[HSE06 + SOC] monoclinic C₃H₁₁AlOSi (C2/c), n-type carriers: Seebeck coefficient at 900 K (doping 1e+18 per cm³) = -647 μV/K, Seebeck coefficient at 900 K (doping 1e+19 per cm³) = -448 μV/K, Seebeck coefficient at 900 K (doping 1e+20 per cm³) = -253 μV/K, Seebeck coefficient at 900 K (doping 1e+21 per cm³) = -71 μV/K
[DFT-r2SCAN] Y5Ir3 (P4/ncc), Y 3d core level, reference: yttrium, in space group 194: binding energy from the Fermi level = 155.90 eV, binding energy shift = 0.10 eV, initial state part of the shift = -0.25 eV, screening part of the shift = 0.35 eV
[r2SCAN+rVV10] InAlTe3 (Cc), at 300 K: frequency below which heat is carried (50%) = 26 cm-1, frequency below which heat is carried (90%) = 53 cm-1
[DFT-r2SCAN] chalcopyrite-type NaPN₂: highest polar longitudinal frequency = 1202 cm-1
[r2SCAN+U] orthorhombic Mn2 O8 Pb1 Sn1 (Cmmm), T/K = 300: frequency below which heat is carried in 100 nm grains (50%) = 129 cm-1, frequency below which heat is carried in 100 nm grains (90%) = 333 cm-1
[DFT-r2SCAN] orthorhombic B2 Nb1 O6 Rb1 (Pmn2₁) (remark: has imaginary modes): most imaginary phonon frequency = -42 cm-1, highest phonon frequency = 1529 cm-1, highest longitudinal phonon frequency at gamma = 1529 cm-1
[r2SCAN+rVV10] CrSBr (Pmmn), at 300 K: frequency below which heat is carried in 100 nm grains (50%) = 101 cm-1, frequency below which heat is carried in 100 nm grains (90%) = 224 cm-1
[r2SCAN+rVV10] tetragonal Cu2 Mn1 Te4 Zn1 (I4̄2m): mean phonon frequency (Cu) = 138 cm-1, mean phonon frequency (Zn) = 134 cm-1, mean phonon frequency (Mn) = 170 cm-1, mean phonon frequency (Te) = 106 cm-1
[r2SCAN+rVV10] monoclinic Cs2 Ni1 P2 S6 (P2₁/c): nearest neighbours (P–S) = 2.01 Å, nearest neighbours (Ni–S) = 2.46 Å, nearest neighbours (Cs–S) = 3.56 Å
[DFT-r2SCAN] Ca2Pb (Pnma), at 300 K: median free path (heat carriers) = 25 nm, median speed (heat carriers) = 1.7 km/s, median lifetime (heat carriers) = 14 ps
[r2SCAN + SOC] MgSO4·5H2O (P-1), holes (remark: The holes are so heavy that they may hop rather than move in bands, which the calculation assumes): Seebeck coefficient at 300 K (doping 1e+18 per cm³) = 782 μV/K, Seebeck coefficient at 300 K (doping 1e+19 per cm³) = 584 μV/K, Seebeck coefficient at 300 K (doping 1e+20 per cm³) = 385 μV/K, Seebeck coefficient at 300 K (doping 1e+21 per cm³) = 185 μV/K
[DFT-r2SCAN] tetragonal Hf5 Te4 (I4/m): rms displacement along one axis at 298 K (Hf) = 0.079 Å, rms displacement along one axis at 298 K (Te) = 0.081 Å
[r2SCAN+rVV10] orthorhombic Co1 K2 S2 (Ibam): mean on site force constant (K) = 35 N/m, mean on site force constant (Co) = 126 N/m, mean on site force constant (S) = 94 N/m
[r2SCAN and r2SCAN+rVV10] triclinic As2 Ca1 S4 (P1) (remark: signs depend on the cell's orientation): ions' part of the Pockels coefficient (r11) = 14.2 pm/V, ions' part of the Pockels coefficient (r33) = -10.6 pm/V, ions' part of the Pockels coefficient (r13) = 10.1 pm/V, ions' part of the Pockels coefficient (r31) = -6.92 pm/V, ions' part of the Pockels coefficient (r23) = -6.91 pm/V, ions' part of the Pockels coefficient (r22) = 2.70 pm/V
[HSE06 + SOC] orthorhombic Bi2 Ca1 O4 (Imma), p-type carriers: Seebeck coefficient at 900 K (doping 1e+18 per cm³) = 736 μV/K, Seebeck coefficient at 900 K (doping 1e+19 per cm³) = 537 μV/K, Seebeck coefficient at 900 K (doping 1e+20 per cm³) = 340 μV/K, Seebeck coefficient at 900 K (doping 1e+21 per cm³) = 147 μV/K
[DFT-r2SCAN] orthorhombic Li3 N4 Nb1 Sr2 (Pnnm): mean longitudinal polar phonon = 49 meV